According to a mean-field microkinetic model on r2SCAN+rVV10//rev-vdW-DF2 (worse than guessing on published processes), thermal (non-plasma) ALD of Cu on Cu(111): Cu(P(CH₃)₃)(acac) followed by SiH(CH₃)₃ (doses: 10 Pa for 2 s then 100 Pa for 10 s, with 5 s purges, acac: acetylacetonate) (remark: this model missed its lab check; the model has no sink for the precursor's carbon, so any that stays limits growth; no growth of Cu, with solid SiO2 favoured; that may be false, as this functional puts deposition too far uphill; a gap in growth may be false, as a full layer can jam in the model) has a net per-cycle Cu growth at 300 °C of 0.00 atoms/nm² and a net per-cycle Cu growth at 400 °C of 0.00 atoms/nm².
According to DFT-PBEsol, Mn5 cluster on Ti(0001) (unreacted adsorbed state) (remark: the same calculation in r2SCAN+rVV10 missed its lab check; includes a change of the slab's own moment; a larger cell may hold a lower, longer shape; the program warned about an electronic state; the slab's magnetism may be an artefact; its magnetic state differs between methods) has an energy of the heaped or upright form relative to the flat-lying form of 1.43 eV.
According to DFT-HSE06, a Ga vacancy near the SiO₂/GaN interface, polar faces (in GaN, 6.0 Å from interface 1 (GaN (0001), Ga face, against SiO₂), 4 N neighbours) (remark: one site in one model; the defect moves or rebonds away from this site; this method missed its lab check) has an effective U for charge state +1 of -0.03 eV and an effective U for charge state 0 of 0.37 eV.
At the rev-vdW-DF2 level, ScCp3 adsorbed on Al/Sc-terminated Al3Sc(111) precovered with 6.9 H per nm² (2.03 nm² surface supercell) (remark: this method missed its lab check on clean surfaces; the surface itself rearranges; the search may have missed a lower arrangement of the layer) shows an energy of adsorption (negative = exothermic) of -0.98 eV and a ΔE_ads relative to the clean surface (positive = weaker adsorption) of 0.49 eV.
According to RPBE, TaIr (#51) (remark: not checked against measurements; the lattice has imaginary phonons at 295 K in one or more functionals) has a total Fermi surface area, summed over both spins of 33.7 Å⁻², a mean Fermi velocity vF of 5.01 ×10⁵ m/s and an electronic density of states at the Fermi energy, N(EF) of 0.762 states/(eV atom).
According to DFT-r2SCAN, an O atom (bonded to 2 In and 1 Ga; to 1 In and 1 Ga without the defect; 3.42 Å from the defect) at an O vacancy (charge 0; the missing O was bonded to 1 In and 2 Ga; nearest metals In at 1.6 Å, Ga at 1.7 Å, Ga at 2.2 Å, Zn at 3.4 Å and Zn at 3.5 Å) in amorphous In-Ga-Zn oxide (In:Ga:Zn = 2:1:1) (remark: not checked against measurements; a learned potential made the glass; with the core hole its sign may differ) has an initial-state oxygen 1s core-electron binding energy minus its mean value in the film without defects of -0.53 eV and an O 1s binding energy shift in the initial-state approximation, relative to the same atom without the defect of 0.27 eV.
According to HSE06 on r2SCAN geometries, an In atom (bonded to 5 O; 2.83 Å from the defect) at interstitial H (charge +1; as a hydroxyl; nearest metals Ga at 2.5 Å, Zn at 2.6 Å, Ga at 2.7 Å, In at 2.7 Å and In at 2.8 Å) in amorphous In-Ga-Zn oxide (In:Ga:Zn = 1:1:2) (remark: such values missed their lab check, which had only other elements; a learned potential made the glass; includes a lasting rearrangement of the glass) has a ¹¹⁵In nuclear quadrupole coupling constant (C_Q) of 236 MHz.
According to DFT-r2SCAN, Ge-doped AlAs (F-43m, 3.4×10²⁰ cm⁻³, 1.56% of Al sites substituted) (periodic dopants in charge state q = 0, undoped lattice parameters from r2SCAN, w/o SOC) (remark: not checked against measurements) has a mean energy of the minority-spin Ge s level in the conduction band (above the valence band edge) of 1.86 eV, a bottom of the minority-spin Ge s level in the conduction band (above the valence band edge) of 1.58 eV, a top of the minority-spin Ge s level in the conduction band (above the valence band edge) of 1.94 eV, a filling of the minority-spin Ge s level in the conduction band of 17 % and a share on Ge of the minority-spin Ge s level in the conduction band of 29 %.